r2SCAN+U gives CuMgP4O12 (No. 15) an average QTAIM atomic volume of Cu of 8.8 Å^3, an average QTAIM atomic volume of Mg of 4.7 Å^3, an average QTAIM atomic volume of P of 2.8 Å^3 and an average QTAIM atomic volume of O of 15.4 Å^3.